Computed values

crystal, symmetry, system, theory, remark, result
Na2SrGeS4, I-42m, +1.5% uniaxial strain along [001], r²SCAN, -, strain energy 0.749 meV per atom; axial stress under uniaxial loading (tensile positive) 0.713 GPa
w-BN, P63mc, "+2% [1-100] uniaxial strain, lateral dimensions fixed", GFN1-xTB (tight binding), -, strain energy 6.439 meV per atom; axial stress under uniaxial loading (tensile positive) 17.16 GPa
HfWO5, Pmn21, uniaxially strained by -1% along [001], PET-OMAD-S (machine-learned potential), -, strain energy 0.888 meV per atom; axial stress under uniaxial loading (tensile positive) -1.970 GPa
Ag3Cu3Sn2, P-6m2, uniaxially strained by -1.2% along [1-100], MACE-MPA-0 (machine-learned potential), -, strain energy 0.397 meV per atom; axial stress under uniaxial loading (tensile positive) -0.633 GPa
33R-SiC, -, "+1.6% [0001] uniaxial strain, lateral dimensions fixed", PET-OMAD-S+D3(BJ) (machine-learned potential), -, strain energy 4.323 meV per atom; axial stress under uniaxial loading (tensile positive) 8.330 GPa
Y2ScInN4, I-4m2, "biaxial ε_∥ = +1.5%, (001) plane", GGA-PBE, -, strain energy 5.378 meV per atom; mean in-plane stress (negative in compression) 4.058 GPa
Si2GeO6, C222, "biaxial ε_∥ = +3%, (100) plane", GGA-PBEsol, -, strain energy 13.05 meV per atom; mean in-plane stress (negative in compression) 4.842 GPa
H, Cmmm, strained +2.25% in shear between [010] and [100], PET-OMAD-S+D3(BJ) (machine-learned potential), doubtful: it relaxed to a cell whose proportions differ from the given one's by over 8%, strain energy 0.012 meV per atom; shearing stress 0.023 GPa